Calculated properties

At the PBE+D3(BJ) level, a sheet of SnGeS2Se2 [Pm] (3 layers) shows a mean distance to the nearest neighbour of 2.526 Å, a height between the outermost atoms of 14.77 Å and a mean spacing of the layers of 5.870 Å.

At the PBEsol level, the (001) surface of η-Sn4Au [Ccce] (9.8 Å thin film) shows a mean distance to the nearest neighbour of 2.776 Å, a distance between the film's outermost nuclei of 8.729 Å and a shortest distance between two atoms of 2.725 Å.

At the PBEsol level, the (110) surface of rutile MgF2 [P42/mnm] (6.5 Å thin film) shows a mean distance to the nearest neighbour of 1.930 Å, a distance between the film's outermost nuclei of 6.105 Å and a shortest distance between two atoms of 1.891 Å.

At the PBEsol level, the (100) surface of HfTa4C5 [C2/m] (4.6 Å film) shows a mean distance to the nearest neighbour of 2.042 Å, a distance between the film's outermost nuclei of 3.493 Å and a shortest distance between two atoms of 1.989 Å.

According to PBEsol, the (100) surface of orthorhombic NiGe [Pnma] (5.3 Å film) has a mean distance to the nearest neighbour of 2.329 Å, a distance between the film's outermost nuclei of 4.655 Å and a shortest distance between two atoms of 2.294 Å.

At the PBE level, the (001) surface of GaHg [P213] (8.6 Å film) shows a mean distance to the nearest neighbour of 2.761 Å, a distance between the film's outermost nuclei of 6.449 Å and a shortest distance between two atoms of 2.652 Å.

According to PBE, the (100) surface of GaIn2NAs2 [I-4m2] (4.0 Å film) has a mean distance to the nearest neighbour of 2.277 Å, a distance between the film's outermost nuclei of 4.087 Å and a shortest distance between two atoms of 2.077 Å.

According to PBEsol, a nanosheet of CrBr3 has a mean distance to the nearest neighbour of 2.478 Å, a height between the outermost atoms of 2.839 Å, a lattice constant a of 6.287 Å and a mean distance from Br to its 2 nearest neighbours of 2.478 Å.

At the PBE level, the (11-20) surface of CoRh [P-6m2] (8.0 Å thin film) shows a mean distance to the nearest neighbour of 2.485 Å, a distance between the film's outermost nuclei of 6.644 Å and a shortest distance between two atoms of 2.413 Å.

At the r²SCAN+rVV10 level, a sheet of GeIn2Te4 [R3m] (2 layers) shows a mean distance to the nearest neighbour of 2.890 Å, a height between the outermost atoms of 24.31 Å and a mean spacing of the layers of 13.73 Å.

According to PBE+D3(BJ), a sheet of SnSSe [Cm] (1 layer) has a mean distance to the nearest neighbour of 2.635 Å, a height between the outermost atoms of 3.264 Å, a lattice constant a of 7.491 Å and a lattice constant b of 12.97 Å.

At the PBE level, the (10-10) surface of TiTa2C3 [P-3m1] (10.9 Å thin film) shows a mean distance to the nearest neighbour of 2.090 Å, a distance between the film's outermost nuclei of 9.595 Å and a shortest distance between two atoms of 2.013 Å.

According to PBEsol, the (001) surface of MnGe [P213] (9.4 Å film) has a mean distance to the nearest neighbour of 2.412 Å, a distance between the film's outermost nuclei of 7.976 Å and a shortest distance between two atoms of 2.377 Å.

According to PBEsol, the (11-20) surface of Al3Cu4 [R-3m] (4.0 Å thin film) has a mean distance to the nearest neighbour of 2.486 Å, a distance between the film's outermost nuclei of 2.974 Å and a shortest distance between two atoms of 2.323 Å.

According to PBEsol, the (100) surface of Fe5Mn [C2/m] (6.8 Å thin film) has a mean distance to the nearest neighbour of 2.338 Å, a distance between the film's outermost nuclei of 5.524 Å and a shortest distance between two atoms of 2.307 Å.

According to PBEsol, the (11-20) surface of ScKO2 [R-3m] (9.6 Å thin film) has a mean distance to the nearest neighbour of 2.182 Å, a distance between the film's outermost nuclei of 8.870 Å and a shortest distance between two atoms of 1.967 Å.

According to r2SCAN, the (101) surface of Th3Si2 [P4/mbm] (7.3 Å thin film) has a mean distance to the nearest neighbour of 2.800 Å, a distance between the film's outermost nuclei of 6.263 Å and a shortest distance between two atoms of 2.416 Å.

At the PBE level, the (111) surface of cubic BaF2 [Fm-3m] (10.8 Å film) shows a mean distance to the nearest neighbour of 2.682 Å, a distance between the film's outermost nuclei of 8.845 Å and a shortest distance between two atoms of 2.677 Å.

According to LDA, the (110) surface of In2NiCo [P4/mmm] (4.3 Å thin film) has a mean distance to the nearest neighbour of 2.595 Å, a distance between the film's outermost nuclei of 2.629 Å and a shortest distance between two atoms of 2.583 Å.

At the PBE+D3(BJ) level, a nanosheet of beta-InSe [P63/mmc] (2-layer) shows a mean distance to the nearest neighbour of 2.664 Å, a height between the outermost atoms of 13.77 Å and a mean spacing of the layers of 8.387 Å.

According to PBEsol, the (11-20) surface of ordered In0.4Ga0.6As [R3m] (4.1 Å thin film) has a mean distance to the nearest neighbour of 2.458 Å, a distance between the film's outermost nuclei of 2.896 Å and a shortest distance between two atoms of 2.396 Å.

At the PBE level, a thin film exposing the (111) face of Au (approximately 9 Å thick, with Mo on the outermost Au sites) shows a mean distance to the nearest neighbour of 2.724 Å, a height between the outermost atoms of 6.504 Å and a distance from a replaced site to the nearest atom of the rest of the film of 2.765 Å.

According to PBE, the (110) surface of beta-AlPt (19.7 Å thin film) has a mean distance to the nearest neighbour of 2.637 Å, a distance between the film's outermost nuclei of 17.57 Å and a shortest distance between two atoms of 2.548 Å.

According to PBEsol, the (100) surface of Ti2GeSi3 [C2] (4.2 Å film) has a mean distance to the nearest neighbour of 2.460 Å, a distance between the film's outermost nuclei of 2.441 Å and a shortest distance between two atoms of 2.407 Å.

At the PBE+D3(BJ) level, a nanosheet of Sb2Se2Te [R3m] (3-layer) shows a mean distance to the nearest neighbour of 2.909 Å, a height between the outermost atoms of 26.15 Å and a mean spacing of the layers of 9.599 Å.

At the PBE level, a thin film exposing the (001) face of ZrO2 (approximately 14 Å thick, with Se on the outermost O sites) shows a mean distance to the nearest neighbour of 2.149 Å, a height between the outermost atoms of 13.92 Å and a distance from a replaced site to the nearest atom of the rest of the film of 2.554 Å.

According to PBE, the (101) surface of CuO [P42/mmc] (7.7 Å thin film) has a mean distance to the nearest neighbour of 1.880 Å, a distance between the film's outermost nuclei of 6.214 Å and a shortest distance between two atoms of 1.843 Å.

According to PBE, the (10-10) surface of hexagonal PbPt (3.8 Å thin film) has a mean distance to the nearest neighbour of 2.807 Å, a distance between the film's outermost nuclei of 2.311 Å and a shortest distance between two atoms of 2.774 Å.

According to PBE, the (110) surface of Cu2Pt [Immm] (10.9 Å thin film) has a mean distance to the nearest neighbour of 2.638 Å, a distance between the film's outermost nuclei of 8.753 Å and a shortest distance between two atoms of 2.633 Å.

At the PBEsol level, the (100) surface of ScInO3 [C2/m] (17.2 Å thin film) shows a mean distance to the nearest neighbour of 2.049 Å, a distance between the film's outermost nuclei of 15.76 Å and a shortest distance between two atoms of 1.980 Å.

At the PBEsol level, the (0001) surface of GaBa3N3 [P63/m] (14.2 Å thin film) shows a mean distance to the nearest neighbour of 2.232 Å, a distance between the film's outermost nuclei of 11.38 Å and a shortest distance between two atoms of 1.910 Å.

At the PBE level, the (11-20) surface of hcp Ru [P63/mmc] (8.2 Å thin film) shows a mean distance to the nearest neighbour of 2.598 Å, a distance between the film's outermost nuclei of 6.608 Å and a shortest distance between two atoms of 2.594 Å.